{"compound": "free-standing wurtzite (P6_3mc) ZnO(0001) slab with 7 cation layers", "system": "2×2 cell, with 2 × (OH⁻ added on the positive face and H⁺ added on the negative face), doped with 2 N for O and 1 O vacancy per 36 Å² cell, dopants in the middle layers", "method": "r²SCAN+rVV10", "remark": "not checked against measurements", "mean change in the bond vectors far from the dopants [Å]": 0.02}